Simulation summary

At the r²SCAN level, orthorhombic Mg3ZrRh3 (space group Cmmm) shows a Fermi-level density of states of 0.33 per eV per atom.